DFT results

r²SCAN+rVV10 predicts that the 237Np Mössbauer spectrum of NpLa3Cs4S8 in R-3m has an isomer shift against NpAl2 (Np) of 23 mm/s.

r2SCAN gives MnLa3N5 in I4/mcm a formation energy of -1.2 eV per atom.